Computed values

Hf3Ir8Mg4Sc in Pm-3m by r²SCAN -> volume 15.9 Å³/atom